First-principles data

GGA-PBEsol gives Sc₄ZrCu (No. 123) an intrinsic resistivity at 300 K of 79.2 uOhm cm. r²SCAN predicts that PtAuCuZn (Pmmm) has an intrinsic resistivity at 300 K of 5.2 uOhm cm. GGA-PBEsol predicts that Ta₆CN₅ (No. 162) has an intrinsic resistivity at 300 K of 20.6 uOhm cm. r²SCAN predicts that SrPdRhGe₂ (No. 119) (using the CaPdRhGe₂ cell parameters) has an intrinsic resistivity at 300 K of 26.9 uOhm cm. r²SCAN gives V₃Ag (No. 65) (using the V₃Zn cell parameters) an intrinsic resistivity at 300 K of 25.9 uOhm cm. GGA-PBEsol predicts that Hf₄InB₂P (No. 187) (using the Nb₄InB₂P cell parameters) has an intrinsic resistivity at 300 K of 27.8 uOhm cm. r²SCAN gives ordered Hf₁.₅Zr₀.₅Rh (No. 123) (using the Hf₃TaRh₂ cell parameters) an intrinsic resistivity at 300 K of 35.8 uOhm cm. GGA-PBEsol predicts that ordered Nb₀.₅Ta₀.₅C (No. 99) has an intrinsic resistivity at 300 K of 17.9 uOhm cm.